DFT results

When the F_O-Zn_Sn complex in tetragonal rutile O₂Sn (charge 0, spin 1/2, about Cs symmetry, nucleus: Sn with 6 O at 2.01 to 2.08 Å, 4.71 Å from the atom with the most spin) is calculated with DFT-HSE06 (remark: the isotropic part lacks core polarization), the isotropic ¹¹⁹Sn hyperfine coupling a is 13.7 MHz and the axial ¹¹⁹Sn hyperfine coupling b (A∥ = a + 2b) is 0.32 MHz.